HSE06 on r2SCAN geometries gives a Ga atom (bonded to 4 O; 3.11 Å from the defect) at an O vacancy holding one H (charge -1; as H on metal; the missing O was bonded to 2 Ga and 1 Zn; nearest metals Ga at 1.6 Å, Zn at 1.8 Å, Ga at 3.1 Å, Zn at 3.4 Å and Ga at 3.5 Å) in amorphous gallium-zinc oxide (2:1 Ga:Zn) (remark: such values missed their lab check; a learned potential made the glass; metals trap two of the electrons) a C_Q(⁷¹Ga) of 18.3 MHz.
r2SCAN molecular dynamics gives the nitrogen recoil atom in gallium nitride in P6<sub>3</sub>mc (WZ, PKA coordinated by 4 Ga, 192 atoms, 0 K, [0.11 0.08 -0.19 -1] recoil, 10° to a PKA→bonded neighbor vector, impact parameter b = 0.3 Å for Ga 1.9 Å downrange, single run, E<sub>PKA</sub> = 32.6 eV) a PKA kinetic energy at t = 2.66 fs of 26.62 eV, a PKA kinetic energy at t = 3.74 fs of 17.89 eV, a PKA kinetic energy at t = 5.52 fs of 3.19 eV, a PKA kinetic energy at t = 7.79 fs of 10.82 eV, a PKA kinetic energy at t = 11.63 fs of 16.08 eV and a PKA kinetic energy at t = 17.06 fs of 10.07 eV.
r2SCAN gives an O atom (bonded to 1 In and 2 Ga; 3.01 Å from the defect) (the higher in coupling of 2 such) at interstitial H (charge -1; as H on metal; nearest metals Ga at 1.5 Å, In at 2.5 Å, Ga at 2.8 Å, Ga at 2.9 Å and Ga at 3.2 Å) in amorphous indium-gallium oxide (1:5 In:Ga) (remark: such values missed their lab check; a learned potential made the glass; usually not the lowest form at this charge) a ¹⁷O C_Q of 5.60 MHz and an asymmetry parameter η of the electric field gradient tensor of 0.15.
RPBE//rev-vdW-DF2 gives the reaction H2* → 2 H* on Al-terminated Al3Ta(110) precovered with 8.6 CH3 per nm² (slab cell with a surface area of 1.4 nm²) (remark: the layer has a lower arrangement that the search missed; the saddle is mainly another motion than the bond's breaking; it binds differently on the clean surface) an E<sub>TS</sub>(covered) − E<sub>TS</sub>(clean), both relative to the gas phase of -0.21 eV.
a collision-limit estimate on CCSD(T)//PBE0-D3(BJ) gives the gas-phase reaction Fe(C6H6)(chd) → Fe(C6H6) + chd (chd: 1,3-cyclohexadiene) (remark: not checked against measurements; a large T1 diagnostic; the program warned about an electronic state) an upper-limit estimate of log10(k<sub>∞</sub> / s⁻¹) at T = 200 °C of -12.4, an upper-limit estimate of log10(k<sub>∞</sub> / s⁻¹) at T = 300 °C of -6.7 and an upper-limit estimate of log10(k<sub>∞</sub> / s⁻¹) at T = 400 °C of -2.7.
BEEF-vdW on rev-vdW-DF2 geometries gives an ordered monolayer of the carboxylic acid C7H5F9O2 (R-COOH → RCOO* + H*, R = 1H,1H,2H,2H-perfluorohexyl, H* on a surface anion) on clean monoclinic ZrO<sub>2</sub>(-111) (remark: not checked against measurements; a small difference, which magnifies errors) an incremental reaction energy per added molecule (2.25 → 3.38 nm⁻², negative if exothermic) of -2.1 eV.
ωB97M-V//ωB97X-D3(BJ) gives the gas-phase dissociation BMe2(Me-amd)⁻ → BMe(Me-amd) + CH3⁻ (Me-amd: N,N'-dimethylacetamidinato) (remark: not checked against measurements; the ion is at best metastable; a dipole-bound anion wouldn't show in this basis) a dissociation energy D_0 of 2.67 eV.
PBE0-D3(BJ)//ωB97X-D3(BJ) predicts that the gas-phase insertion GeH4 + SiHCl → GeH3SiH2Cl (remark: the same calculation in ωB97M-V missed its lab check on activation energies; a lower saddle may exist) has a ΔH‡(298 K) relative to separated reactants on the singlet surface of -13.4 kJ/mol.
ωB97X-D3(BJ) gives the transition state of the gas-phase protolysis ReF6 + N2H4 → Re(NH2NH)F5 + HF (doublet path) a r(H–F) for the bond being formed of 1.24 Å and a Mayer bond order of the developing hydrogen–fluorine bond of 0.39.
harmonic transition-state theory on optB88-vdW//rev-vdW-DF2 gives the reaction Co(tmeda)Cl2* → Co(CH3N(CH2)CH2CH2N(CH3)CH3)Cl2* + H* on Co/Si-terminated CoSi(100) precovered with 14.1 Si per nm² (1.56 nm² cell, tmeda: tetramethylethylenediamine) (remark: the same calculation in rev-vdW-DF2 missed its lab check on clean surfaces' barriers; the surface itself rearranges; may be too fast, as any rise to the separated fragments isn't counted) a reactive sticking coefficient at 300 °C (log10) of -0.2.
HSE06 on r2SCAN geometries predicts that a Ga atom (neighbours O at 1.85, 1.86 and 1.90 Å; H at 1.57 Å; nearest metal Zn at 3.03 Å; 1.57 Å from the defect) at an O vacancy holding one H (charge +1; as H on metal; the missing O was bonded to 1 Ga and 2 Zn; nearest metals Ga at 1.8 Å, Zn at 1.9 Å, Zn at 2.1 Å, Zn at 2.9 Å and Ga at 3.3 Å) in a-In–Ga–Zn–O with cation ratio In:Ga:Zn = 2:1:3 (remark: such values missed their lab check; a learned potential made the glass) has a C_Q(⁷¹Ga) of 18.6 MHz and an asymmetry parameter η of the electric field gradient tensor of 0.81.
r2SCAN+rVV10//rev-vdW-DF2 gives Si<sub>3</sub>H<sub>8</sub>(ads) → SiH<sub>3</sub>SiH<sub>2</sub>SiH<sub>2</sub>(ads) + H(ads) on CoSi<sub>2</sub>(111) (Si termination, Cl precoverage 9.0 nm⁻²) (slab cell with a surface area of 1.12 nm²) (remark: not checked against measurements; the surface itself rearranges; the layer rearranges into a higher form than its reference, and a lower one may exist; may include a further rebuilding of the surface) a reaction energy with each species adsorbed separately of 0.44 eV.
r2SCAN with a full core hole predicts that an O atom (neighbours Zn at 1.93 Å (which has 4 O), Zn at 1.96 Å (4 O), In at 2.22 Å (6 O), In at 2.32 Å (5 O)) in amorphous indium-zinc oxide (1:2 In:Zn) (pristine structure from quench run 1, 1 eV line broadening, absolute energy scale set by the measured peak of ZnO) (remark: not checked against measurements; a learned potential made the glass) has an O K-edge σ<sub>abs</sub> at peak 1 of 4 of 1.03 Mb, a X-ray absorption cross-section σ at the 2nd of 4 O K-edge peaks of 0.80 Mb, an O K-edge absorption cross section at the 3rd of 4 peaks of 0.63 Mb and a photoabsorption cross-section σ at O K-edge peak 4 of 4 of 0.41 Mb.
HISS predicts that S replacing O in monoclinic gallium oxide (O site, CN = 3 (Ga), d<sub>avg</sub> = 1.91 Å, M = 0 μB (q = +4), 1 μB (q = +3), metastable at q = +4) (remark: it has rearranged away from the named sites; the same atoms are lower as another defect; a lower electronic state was found; one charge is never the lowest (negative U); one vibration describes it poorly; from an extrapolated curve; such barriers missed their lab check, and real ones can be far lower) has a classical e⁻ capture barrier (CCD curve crossing, q<sub>initial</sub> = +4) of 0.00 eV and a Marcus barrier for electron capture in charge state +4 of 0.01 eV.
HSE06 predicts that a Si dangling bond (backed by two Si and one O) with added OH near the interface of SiO2 on Si0.75Ge0.25(001) strained to Si (depth in Si<sub>0.75</sub>Ge<sub>0.25</sub> = 0.8 Å, relative to interface 2) (remark: one site in one model; shallow levels aren't counted; a lower structure may be missing) has a stable charge state for E<sub>F</sub> from E<sub>V</sub> to E<sub>C</sub> in Si<sub>0.75</sub>Ge<sub>0.25</sub> of 0.00 e.
r2SCAN gives Cd replacing Ti in TiRu in Pm-3m (remark: not checked against measurements; may not be converged with the cell's size) a Cd impurity formation energy, referenced to bulk Cd and bulk Ti of 2.11 eV.
RPBE//r2SCAN+rVV10 predicts that the ligand transfer F* + SiH2Cl2 → Cl* + SiH2FCl, which hands Cl to a top Li atom (originally bonded to 5 F) on LiF(100) (1.18 nm² cell) (remark: r2SCAN+rVV10 missed its lab check on barriers; a higher saddle may lie on the way; a lower path may exist; the saddle may be that of another motion) has an energy barrier from the adsorbed state of 1.08 eV, a transition state energy with respect to the separated reactants of 1.28 eV, a reverse activation energy from the adsorbed products of 1.04 eV and an overall barrier height with desorption, max(E<sub>j</sub> − E<sub>i</sub>) for state j after state i of 1.28 eV.
PBE0-D3(BJ)/SMD//B3LYP-D4 gives the aqueous cleavage of the Ga-O bond of Ga(OH)2(H2O)-OSi(OH)3 (a cluster model of a silicate of Ga) by HF (3 further explicit waters, etchant at 1 mol/L, a path on which the metal first binds the new group) (remark: this method missed its lab check; the metal has fewer neighbors than in many solids, so may react far more easily than its film; the metal may hold too few waters; ωB97M-V's barriers on metals are below measured ones; forms with a further bridge, which can be much lower, were left out) an overall free-energy barrier ΔG‡ (25 °C, largest climb from the reactants or any earlier minimum) of 36.4 kJ/mol and a log10 k (Eyring, per bond, k in s⁻¹, 25 °C, 1 M etchant) of 6.4.
ωB97M-V/SMD//B3LYP-D4 gives the cleavage of the Si–O bond by HF in water for the Si(OH)<sub>2</sub>F-OSi(OH)<sub>3</sub> cluster model of SiO<sub>2</sub> (1 extra explicit H2O, 1 M etchant, associative mechanism) (remark: this method missed its lab check) a free energy of the pre-reaction complex with respect to the isolated reactants at 25 °C of 20.6 kJ/mol, a ΔG<sub>TS1</sub> referenced to the separate reactants (Si–F bond making and H transfer, T = 25 °C) of 45.6 kJ/mol, a relative Gibbs energy of intermediate 1 (adduct, 25 °C, separated reactants = 0) of 33.6 kJ/mol, a free energy of intermediate 2 (an adduct) with respect to the isolated reactants at 25 °C of 18.4 kJ/mol, a relative free energy of TS3 (2 H transfers, 25 °C, isolated reactants = 0) of 54.9 kJ/mol and a relative Gibbs energy of intermediate 3 (adduct, 25 °C, separated reactants = 0) of 32.5 kJ/mol.
transition-state theory on r2SCAN+rVV10 with PBEsol's prefactor predicts that a lone Sn adatom at a square-microfaceted A step on Ru(0001) (remark: this method missed its lab check on barriers; the slab's magnetism may be an artefact) has a hop frequency per pathway along the bottom of the step at 25 °C of 3700 s⁻¹, a hop frequency per pathway along the bottom of the step at 100 °C of 220000 s⁻¹, a hop frequency per pathway along the bottom of the step at 250 °C of 2.4e+07 s⁻¹ and a hop frequency per pathway along the bottom of the step at 400 °C of 3.3e+08 s⁻¹.
r2SCAN+rVV10 on rev-vdW-DF2 geometries gives an ordered monolayer of the phosphonic acid C11H26NO3P (R-PO(OH)2 → RPO3H* + ½ H2, R = 11-aminoundecyl) on bare W(110) (3.54 molecules per nm², 1 per cell) (remark: this kind of calculation missed its lab check; such changes were mostly too negative) a work function shift relative to the uncoated surface of -2.80 eV.
LAK on r2SCAN geometries predicts that an O atom (bonded to 2 In, 1 Ga and 1 Zn; 3.18 Å from the defect) at an O vacancy holding two H (charge +2; as one H on metal and a hydroxyl; the missing O was bonded to 1 In and 2 Ga; nearest metals Ga at 1.9 Å, Ga at 2.2 Å, In at 2.8 Å, In at 3.4 Å and In at 3.5 Å) in amorphous In-Ga-Zn oxide (In:Ga:Zn = 3:1:1) (remark: such values missed their lab check; a learned potential made the glass) has a ¹⁷O C_Q of 3.12 MHz.
binary-encounter-Bethe (BEB) theory on G0W0 levels//ωB97X-D3(BJ) gives gaseous Nb(NtBu)F (name: (tert-butylimido)fluoroniobium) (remark: not checked against measurements) a Maxwell-averaged electron ionisation rate coefficient ⟨σv⟩ at T<sub>e</sub> = 2 eV of 1.1e-15 m³/s, a Maxwell-averaged electron ionisation rate coefficient ⟨σv⟩ at T<sub>e</sub> = 3 eV of 6.4e-15 m³/s, a Maxwell-averaged electron ionisation rate coefficient ⟨σv⟩ at T<sub>e</sub> = 5 eV of 3.4e-14 m³/s and a Maxwell-averaged electron ionisation rate coefficient ⟨σv⟩ at T<sub>e</sub> = 10 eV of 1.6e-13 m³/s.
HSE06 predicts that Be replacing Ga adjacent to an As vacancy defect in zinc-blende gallium arsenide (q = -1, S = 1/2, approximate Cs symmetry) (remark: this charge is never the stable one) has a N↑ − N↓ summed over all As atoms of 0.33 electrons, a N↑ − N↓ summed over all Be atoms of 0.00 electrons and a N↑ − N↓ summed over all Ga atoms of 0.66 electrons.
PBEsol gives the band of the Si-H stretch of SiH bonded to Ge and two Si (one mode per cell) beside the reacting site before the step PH3(g) → PH2* + H* (at two bonded surface atoms (bare Ge and bare Ge)) on otherwise H-saturated Si(110) surface (1.3 nm² per periodic cell) (remark: not checked against measurements; rough, from few k-points) a sum of the two in-plane components of the infrared intensity per cell of 77 km/mol.
PBEsol ΔSCF on r2SCAN+rVV10 geometries predicts that an O atom (in Cl2HOTi; bonded to H and Ti, and to Ti of the surface) of the adsorbed product of the step O-TiCl3* + H2O → O-TiCl2(OH)* + HCl (earlier: TiCl4 binds at O-H and loses Cl as HCl) on hydroxylated anatase TiO2(001), with 4.7 terminal OH per nm² (coverage 0.78 per nm²) (remark: not checked against measurements; the real surface's full reconstruction is left out; the product may have lower forms) has a ΔE<sub>B</sub>(O 1s) relative to O bound to 2 H in H<sub>2</sub>O(g) of -2.60 eV.
optB88-vdW//rev-vdW-DF2 predicts that cyclo[C(CH<sub>3</sub>)CH<sub>2</sub>CH<sub>2</sub>CH<sub>2</sub>CH] on D0₂₃ ZrAl<sub>3</sub>(110) with Al termination (remark: the same calculation in rev-vdW-DF2 missed its lab check on binding energies) has a ΔG of adsorption at 200 °C and a pressure of 10 Pa, harmonic adsorbate model of 0.37 eV, a ΔG of adsorption at 300 °C and a pressure of 10 Pa, harmonic adsorbate model of 0.65 eV and a ΔG of adsorption at 400 °C and a pressure of 10 Pa, harmonic adsorbate model of 0.92 eV.
rev-vdW-DF2 gives the band of the O-C stretch of CH bonded to two C and O (mixed with the C-C stretch of CH3 bonded to C; one mode per cell) at the reacting site before the step O-AlMe(OiPr)* + H2O → O-Al(OH)(OiPr)* + CH4 (earlier: AlMe2(OiPr) monomer binds at O-H and loses Me as CH4) on a-InGaZnO<sub>4</sub> (6.9 OH/nm²) (1.2 nm² per periodic cell) (remark: one small patch, and a learned potential made the glass) a mean bond length ⟨r⟩ of the stretching bonds of 1.464 Å.
transition-state theory on r2SCAN+rVV10 gives the reaction Se-Se + H2 → Se-H + H-Se of one molecule with one Se-Se bond in GeSe<sub>2</sub> glass (typical homopolar bond of 2.34 Å, target Se with 1 Se and 1 Ge neighbours, departing Se with 1 Se and 1 Ge neighbours, making 102° with the bond) (remark: not checked against measurements; a learned potential made the glass; other bonds change too; no tunnelling or back reaction) a log₁₀(k<sub>0</sub>/s⁻¹) at 900 °C, with the zero-point term absorbed into the prefactor k<sub>0</sub> of 12.4.
LAK on r2SCAN geometries gives a Zn atom (bonded to 4 O at 1.94 to 2.12 Å) in amorphous gallium-zinc oxide (1:2 Ga:Zn) (defect-free, melt-quenched sample 3) (remark: such values missed their lab check; a learned potential made the glass) a zinc-67 quadrupolar coupling C_Q of 13.3 MHz.
B3LYP-D4/C-PCM gives H<sub>3</sub>PO<sub>4</sub> attack on a Ge(OH)<sub>3</sub>-OSiH<sub>3</sub> cluster representing oxidized SiGe with Ge–O bond rupture in aqueous medium (no added explicit waters, c(etchant) = 1 mol dm⁻³, via an associative pathway) (remark: this method missed its lab check) a ΔG at 25 °C from the lower to the upper of the two points defining the ωB97M-V barrier of 42.2 kJ/mol.
rev-vdW-DF2//r2SCAN+rVV10 gives α-cristobalite SiO<sub>2</sub>(101) with 4.9 F per nm² and adsorbed GeH<sub>4</sub> (undissociated, 0.61 molecules/nm²) (remark: not checked against measurements) an adsorption energy E<sub>ads</sub> (negative = exothermic) of -0.17 eV.